Computed values

| Compound | Symmetry | Case | Method | Result | experimental value |
|---|---|---|---|---|---|
| PtSnS | P213 | - | r2SCAN meta-GGA | atomic volume 20 Å3/atom | - |
| YAg3S2Cl2 | R-3m | - | Meep, on r2SCAN with the gap of HSE06 | wire-grid polarizer extinction ratio at 193 nm 35.1 dB; WGP transmittance at 193 nm 25 % | - |
| La3CI6 | P-1 | - | HSE06 hybrid DFT | computed energy band gap 1.1 eV | - |
| hexagonal diamond Si | - | (10-11) slab | r2SCAN meta-GGA | surface energy γ 1.6 J/m² | Si (Fd-3m): surface energy 1.24 J/m² (single crystal, solid-vapour) |